DFT results

## GaO$_{4}$ScZn (R3m)
DFT-r2SCAN results
largest longitudinal e: 0.46 C/m²
largest longitudinal d: 2.8 pC/N
largest shear d: 5.1 pC/N
size of hydrostatic d: 0.3 pC/N
largest longitudinal g: 22.8 mV m/N
largest thickness coupling k2: 0.5 %

## silver tantalate (R3c)
DFT-r2SCAN results
largest longitudinal e: 10.8 C/m²
largest longitudinal d: 44.3 pC/N
largest shear d: 78.2 pC/N
largest longitudinal g: 12.0 mV m/N
largest thickness coupling k2: 10.0 %
largest shear thickness coupling k2: 15.4 %

## silver metaborate (Cc)
DFT-r2SCAN results
largest longitudinal e: 0.32 C/m²
largest thickness coupling k2: 1.0 %
largest clamped film e31f: 0.34 C/m²
largest harvesting figure: 2.2 GPa

## BaP$_{2}$Si$_{2}$ (P4$_{2}$mc)
DFT-r2SCAN results
largest longitudinal e: 0.05 C/m²
largest longitudinal d: 0.5 pC/N
largest shear d: 1.1 pC/N
size of hydrostatic d: 0.3 pC/N
largest longitudinal g: 3.4 mV m/N
largest thickness coupling k2: 0.0 %

## GaInSe$_{2}$Te$_{2}$Zn (P1)
r2SCAN+rVV10 and r2SCAN results
largest longitudinal e: 0.22 C/m²
largest longitudinal d: 3.9 pC/N
largest shear d: 7.3 pC/N
size of hydrostatic d: 0.6 pC/N
largest longitudinal g: 39.9 mV m/N
largest thickness coupling k2: 0.6 %

## InPSZn (R3m)
DFT-r2SCAN results
largest longitudinal e: 0.11 C/m²
largest longitudinal d: 0.8 pC/N
largest shear d: 1.7 pC/N
size of hydrostatic d: 1.2 pC/N
largest longitudinal g: 8.1 mV m/N
largest thickness coupling k2: 0.1 %

## SCBO (I$\bar{4}$2m)
r2SCAN and HSE06 results
largest longitudinal e: 0.03 C/m²
largest longitudinal d: 1.1 pC/N
largest shear d: 2.7 pC/N
size of hydrostatic d: 0.0 pC/N
largest longitudinal g: 18.5 mV m/N
largest thickness coupling k2: 0.0 %

## Be$_{2}$CuGaTe$_{4}$ (I$\bar{4}$2m)
r2SCAN+rVV10 and r2SCAN results
largest longitudinal e: 0.17 C/m²
largest longitudinal d: 1.9 pC/N
largest shear d: 3.9 pC/N
size of hydrostatic d: 0.0 pC/N
largest longitudinal g: 20.9 mV m/N
largest thickness coupling k2: 0.3 %

## I$_{3}$NaO$_{8}$ (P$\bar{4}$)
DFT-r2SCAN results
largest longitudinal e: 0.68 C/m²
largest longitudinal d: 35.6 pC/N
largest shear d: 74.4 pC/N
size of hydrostatic d: 0.0 pC/N
largest longitudinal g: 226 mV m/N
largest thickness coupling k2: 10.7 %

## Nb$_{2}$NiRuSn$_{2}$ (I$\bar{4}$2d)
DFT-r2SCAN results
largest longitudinal e: 1.31 C/m²
largest longitudinal d: 9.3 pC/N
largest shear d: 16.5 pC/N
size of hydrostatic d: 0.0 pC/N
largest longitudinal g: 28.1 mV m/N
largest thickness coupling k2: 2.1 %

## NbNi$_{2}$ScSn$_{2}$ (R3m)
DFT-r2SCAN results
largest longitudinal e: 0.43 C/m²
largest longitudinal d: 2.9 pC/N
largest shear d: 5.3 pC/N
size of hydrostatic d: 0.7 pC/N
largest longitudinal g: 12.0 mV m/N
largest thickness coupling k2: 0.3 %

## Bi$_{2}$Ca$_{2}$Mg (Cmc2$_{1}$)
r2SCAN+rVV10 and r2SCAN results
largest longitudinal e: 0.97 C/m²
largest longitudinal d: 52.3 pC/N
largest shear d: 60.2 pC/N
size of hydrostatic d: 23.9 pC/N
largest longitudinal g: 198 mV m/N
largest thickness coupling k2: 13.5 %

## CaO$_{8}$Zn$_{7}$ (P3m1)
DFT-r2SCAN results
largest longitudinal e: 1.35 C/m²
largest longitudinal d: 16.2 pC/N
largest shear d: 22.0 pC/N
size of hydrostatic d: 1.2 pC/N
largest longitudinal g: 143 mV m/N
largest thickness coupling k2: 10.8 %

## BeMgSe$_{2}$ (Cm)
DFT-r2SCAN results
largest longitudinal e: 0.15 C/m²
largest longitudinal d: 2.1 pC/N
largest shear d: 5.7 pC/N
size of hydrostatic d: 0.6 pC/N
largest longitudinal g: 29.1 mV m/N
largest thickness coupling k2: 0.3 %

## AgCu$_{2}$Se$_{4}$V (P$\bar{4}$2m)
DFT-r2SCAN results
largest longitudinal e: 0.12 C/m²
largest longitudinal d: 4.9 pC/N
largest shear d: 9.3 pC/N
size of hydrostatic d: 0.0 pC/N
largest longitudinal g: 72.0 mV m/N
largest thickness coupling k2: 0.5 %

## Ca$_{3}$Cu$_{2}$O$_{6}$Sr (Cm)
r2SCAN and HSE06 results
largest longitudinal e: 0.14 C/m²
largest longitudinal d: 0.8 pC/N
largest shear d: 2.0 pC/N
size of hydrostatic d: 0.1 pC/N
largest longitudinal g: 7.4 mV m/N
largest thickness coupling k2: 0.1 %